DFT results

Formula; System; Functional; Remark; Result
amorphous phase of In-Ga-Zn-O with 2:1:3 cation stoichiometry; "O atom (bonded to 2 In, 1 Ga and 1 Zn; 3.62 Å from the defect) at interstitial H (charge +1; as a hydroxyl; nearest metals In at 2.5 Å, In at 2.6 Å, Ga at 2.6 Å, Zn at 2.7 Å and In at 2.7 Å)"; LAK on r²SCAN geometries; "such values missed their lab check; a learned potential made the glass"; ¹⁷O quadrupole coupling constant (C_Q) 2.14 MHz
amorphous phase of In-Ga-Zn-O with 4:1:1 cation stoichiometry; "O atom (bonded to 2 In and 1 Ga; 2.74 Å from the defect) at an O vacancy holding one H (charge -1; as H on metal; the missing O was bonded to 2 In, 1 Ga and 1 Zn; nearest metals Zn at 2.0 Å, In at 2.2 Å, In at 2.3 Å, Ga at 2.5 Å and Ga at 3.3 Å)"; r²SCAN; "such values missed their lab check; a learned potential made the glass; it may ionize in a larger cell; metals trap two of the electrons, and in HSE06 such forms are almost never as stable as charge +1"; "¹⁷O quadrupole coupling constant (C_Q) 4.78 MHz; quadrupole asymmetry parameter η 0.26"
amorphous phase of In-Ga-Zn-O with 1:3:2 cation stoichiometry; "O atom (bonded to 1 In and 2 Ga; 3.26 Å from the defect) at an O vacancy with one H 3.6 Å away (charge -1; as H on metal; the missing O was bonded to 1 Ga and 3 Zn; the metals nearest to the vacant site are Zn at 1.2 Å, Ga at 1.6 Å, Zn at 2.4 Å, Ga at 3.0 Å and Ga at 3.5 Å)"; r²SCAN; "such values missed their lab check; a learned potential made the glass; metals trap two of the electrons, and in HSE06 such forms are almost never as stable as charge +1"; "¹⁷O quadrupole coupling constant (C_Q) 5.56 MHz; quadrupole asymmetry parameter η 0.57"
a-GaZnO (Ga:Zn = 2:1); "O atom (bonded to 3 Ga; 2.99 Å from the defect) at an O vacancy (charge 0; the missing O was bonded to 2 Ga and 1 Zn; nearest metals Zn at 1.3 Å, Ga at 1.6 Å, Ga at 2.8 Å, Ga at 3.2 Å and Ga at 3.5 Å)"; LAK on r²SCAN geometries; "such values missed their lab check; a learned potential made the glass; includes a lasting rearrangement of the glass"; ¹⁷O quadrupole coupling constant (C_Q) 5.06 MHz
amorphous phase of In-Ga-Zn-O with 3:2:1 cation stoichiometry; "O atom (bonded to 2 In and 1 Ga; 3.03 Å from the defect) at an O vacancy (charge 0; the missing O was bonded to 1 Ga and 3 Zn; nearest metals Zn at 1.6 Å, Ga at 1.7 Å, Zn at 2.3 Å, Zn at 2.5 Å and In at 3.2 Å)"; r²SCAN; "such values missed their lab check; a learned potential made the glass"; "¹⁷O quadrupole coupling constant (C_Q) 5.30 MHz; quadrupole asymmetry parameter η 0.55"
a-GaZnO (Ga:Zn = 1:2); "O atom (bonded to 2 Ga and 1 Zn; 3.32 Å from the defect) at an O vacancy holding two H (charge +2; as one H on metal and a hydroxyl; the missing O was bonded to 4 Zn; nearest metals Zn at 1.8 Å, Zn at 1.9 Å, Zn at 2.1 Å, Zn at 2.4 Å and Zn at 3.4 Å)"; LAK on r²SCAN geometries; "such values missed their lab check; a learned potential made the glass"; ¹⁷O quadrupole coupling constant (C_Q) 4.13 MHz
a-GaZnO (Ga:Zn = 5:1); "O atom (bonded to 3 Ga and 1 Zn; 2.26 Å from the defect) at an O vacancy holding one H (charge -1; as H on metal; the missing O was bonded to 3 Ga; nearest metals Ga at 1.6 Å, Ga at 1.7 Å, Ga at 2.1 Å, Ga at 3.2 Å and Ga at 3.6 Å)"; r²SCAN; "such values missed their lab check; a learned potential made the glass; metals trap two of the electrons"; "¹⁷O quadrupole coupling constant (C_Q) 4.47 MHz; quadrupole asymmetry parameter η 0.31"
Ga2O3 in the amorphous phase; "O atom (bonded to 3 Ga; 3.95 Å from the defect) (the lower in coupling of 2 such) at interstitial H (charge +1; as a hydroxyl; nearest metals Ga at 2.4 Å, Ga at 2.5 Å, Ga at 2.7 Å, Ga at 3.0 Å and Ga at 3.5 Å)"; r²SCAN; "such values missed their lab check; a learned potential made the glass; includes a lasting rearrangement of the glass; the sign means little, as η is near 1"; "¹⁷O quadrupole coupling constant (C_Q) -4.39 MHz; quadrupole asymmetry parameter η 0.93"
amorphous In-Ga-Zn oxide (In:Ga:Zn = 1:4:1); "O atom (bonded to 2 Ga and 2 Zn; 2.98 Å from the defect) at an O vacancy (charge +2; the missing O was bonded to 2 Ga and 1 Zn; nearest metals Zn at 2.0 Å, Ga at 2.4 Å, Ga at 3.0 Å, Zn at 3.5 Å and In at 3.6 Å)"; LAK on r²SCAN geometries; "such values missed their lab check; a learned potential made the glass"; ¹⁷O quadrupole coupling constant (C_Q) 3.08 MHz
a-InGaO (In:Ga = 1:5); "O atom (bonded to 3 Ga; 2.80 Å from the defect) at an O vacancy holding one H (charge -1; as H on metal; the missing O was bonded to 1 In and 2 Ga; nearest metals Ga at 1.4 Å, Ga at 1.6 Å, In at 2.4 Å, Ga at 2.9 Å and Ga at 3.4 Å)"; r²SCAN; "such values missed their lab check; a learned potential made the glass; metals trap two of the electrons, and in HSE06 such forms are almost never as stable as charge +1"; "¹⁷O quadrupole coupling constant (C_Q) 5.62 MHz; quadrupole asymmetry parameter η 0.25"
amorphous phase of In-Ga-Zn-O with 5:1:6 cation stoichiometry; "O atom (bonded to 2 In and 1 Zn; to 2 In and 2 Zn without the defect; 2.23 Å from the defect) at an O vacancy holding two H (charge +2; as one H on metal and a hydroxyl; the missing O was bonded to 1 In and 2 Zn; nearest metals Zn at 1.9 Å, Zn at 2.0 Å, In at 2.2 Å, Zn at 2.7 Å and Zn at 3.1 Å)"; HSE06 on r²SCAN geometries; "such values missed their lab check; a learned potential made the glass; the sign means little, as η is near 1"; ¹⁷O quadrupole coupling constant (C_Q) 4.43 MHz
amorphous phase of In-Ga-Zn-O with 3:1:2 cation stoichiometry; "O atom (bonded to 4 In; 3.12 Å from the defect) at an O vacancy holding two H (charge 0; as two H on metals; the missing O was bonded to 4 In; nearest metals In at 2.1 Å, In at 2.2 Å, In at 2.5 Å, In at 2.5 Å and Ga at 3.6 Å)"; r²SCAN; "such values missed their lab check; a learned potential made the glass"; "¹⁷O quadrupole coupling constant (C_Q) -1.58 MHz; quadrupole asymmetry parameter η 0.52"
a-InZnO (In:Zn = 2:1); O atom (bonded to 3 In and 1 Zn at 1.99 to 2.33 Å), melt-quench model no. 7, without defects; r²SCAN with semicore states; "such values missed their lab check; a learned potential made the glass"; ¹⁷O quadrupole coupling constant (C_Q) -2.92 MHz
a-InGaO (In:Ga = 3:1); "O atom (bonded to 4 In; 2.70 Å from the defect) at interstitial H (charge -1; as H on metal; nearest metals In at 1.7 Å, In at 2.0 Å, In at 3.0 Å, In at 3.3 Å and In at 3.4 Å)"; HSE06 on r²SCAN geometries; "such values missed their lab check; a learned potential made the glass; usually not the lowest form at this charge"; ¹⁷O quadrupole coupling constant (C_Q) -3.28 MHz
amorphous phase of In-Ga-Zn-O with 1:1:2 cation stoichiometry; "O atom (bonded to 3 In and 1 Zn; 3.74 Å from the defect) at interstitial H (charge -1; as a hydroxyl; nearest metals Ga at 2.3 Å, Ga at 2.4 Å, In at 2.8 Å, In at 2.8 Å and Zn at 2.9 Å)"; HSE06 on r²SCAN geometries; "such values missed their lab check; a learned potential made the glass; it may ionize in a larger cell; metals trap two of the electrons, and in HSE06 such forms are almost never as stable as charge +1; includes a lasting rearrangement of the glass; the sign means little, as η is near 1"; ¹⁷O quadrupole coupling constant (C_Q) 2.59 MHz
a-InZnO (In:Zn = 1:3); "O atom (bonded to 1 In and 3 Zn; 3.13 Å from the defect) at an O vacancy holding one H (charge -1; as H on metal; the missing O was bonded to 1 In and 3 Zn; nearest metals Zn at 1.5 Å, Zn at 1.9 Å, In at 2.2 Å, Zn at 2.7 Å and Zn at 2.9 Å)"; LAK on r²SCAN geometries; "such values missed their lab check; a learned potential made the glass; it may ionize in a larger cell; metals trap two of the electrons, and in HSE06 such forms are almost never as stable as charge +1; the sign means little, as η is near 1"; ¹⁷O quadrupole coupling constant (C_Q) -2.49 MHz
a-InGaO (In:Ga = 1:2); "O atom (neighbours Ga at 1.88 Å (which has 5 O), Ga at 2.01 Å (6 O), In at 2.17 Å (6 O), In at 2.34 Å (6 O); 2.69 Å from the defect) at an O vacancy (charge +2; the missing O was bonded to 1 In and 2 Ga; nearest metals Ga at 2.1 Å, In at 2.1 Å, Ga at 2.2 Å, Ga at 2.6 Å and Ga at 3.4 Å)"; r²SCAN; "such values missed their lab check; a learned potential made the glass"; "¹⁷O quadrupole coupling constant (C_Q) 0.49 MHz; quadrupole asymmetry parameter η 0.47"
a-GaZnO (Ga:Zn = 1:1); O atom (bonded to 2 Ga and 1 Zn at 1.81 to 1.89 Å), melt-quench model no. 3, without defects; LAK on r²SCAN geometries; "such values missed their lab check; a learned potential made the glass"; ¹⁷O quadrupole coupling constant (C_Q) 4.80 MHz
amorphous InGaZnO4 of low density (5.24 g/cm³); "O atom (bonded to 1 In and 3 Zn; to 2 In and 2 Zn without the defect; 3.70 Å from the defect) at interstitial H (charge +1; as a hydroxyl; nearest metals Ga at 2.4 Å, Ga at 2.6 Å, In at 2.8 Å, In at 3.1 Å and Zn at 3.3 Å)"; LAK on r²SCAN geometries; "such values missed their lab check; a learned potential made the glass; includes a lasting rearrangement of the glass"; ¹⁷O quadrupole coupling constant (C_Q) -2.56 MHz
In2O3 in the amorphous phase; "O atom (bonded to 3 In; 3.22 Å from the defect) at interstitial H (charge -1; as a hydroxyl; nearest metals In at 2.6 Å, In at 2.7 Å, In at 2.7 Å, In at 2.8 Å and In at 2.9 Å)"; LAK on r²SCAN geometries; "such values missed their lab check; a learned potential made the glass; it may ionize in a larger cell; metals trap two of the electrons, and in HSE06 such forms are almost never as stable as charge +1; includes a lasting rearrangement of the glass"; ¹⁷O quadrupole coupling constant (C_Q) 3.19 MHz
amorphous In-Ga oxide (In:Ga = 1:1); "O atom (bonded to 2 Ga; 2.94 Å from the defect) at interstitial H (charge +1; as a hydroxyl; nearest metals In at 2.5 Å, In at 2.6 Å, In at 2.7 Å, Ga at 2.8 Å and Ga at 2.8 Å)"; LAK on r²SCAN geometries; "such values missed their lab check; a learned potential made the glass; includes a lasting rearrangement of the glass"; ¹⁷O quadrupole coupling constant (C_Q) -5.23 MHz
amorphous phase of In-Ga-Zn-O with 1:3:6 cation stoichiometry; O atom (bonded to 2 Ga and 1 Zn at 1.86 to 1.90 Å), melt-quench model no. 5, without defects; LAK on r²SCAN geometries; "such values missed their lab check; a learned potential made the glass"; ¹⁷O quadrupole coupling constant (C_Q) 4.55 MHz
a-GaZnO (Ga:Zn = 1:5); "O atom (of a hydroxyl; neighbours Zn at 2.16 Å (which has 4 O), Zn at 2.19 Å (4 O), Zn at 2.19 Å (4 O); H at 0.974 Å; 0.97 Å from the defect) at interstitial H (charge -1; as a hydroxyl; nearest metals Zn at 2.3 Å, Zn at 2.5 Å, Zn at 2.8 Å, Zn at 3.0 Å and Zn at 3.4 Å)"; r²SCAN; "such values missed their lab check; a learned potential made the glass; metals trap two of the electrons, and in HSE06 such forms are almost never as stable as charge +1; includes a lasting rearrangement of the glass"; "¹⁷O quadrupole coupling constant (C_Q) -5.52 MHz; quadrupole asymmetry parameter η 0.33"
amorphous phase of In-Ga-Zn-O with 1:2:1 cation stoichiometry; "O atom (bonded to 3 Ga; 2.70 Å from the defect) at an O vacancy (charge +2; the missing O was bonded to 1 In and 2 Ga; nearest metals Ga at 2.1 Å, Ga at 2.3 Å, In at 3.2 Å, In at 3.4 Å and Ga at 3.5 Å)"; LAK on r²SCAN geometries; "such values missed their lab check; a learned potential made the glass; the structure isn't a minimum in HSE06; includes a lasting rearrangement of the glass; the sign means little, as η is near 1"; ¹⁷O quadrupole coupling constant (C_Q) -4.33 MHz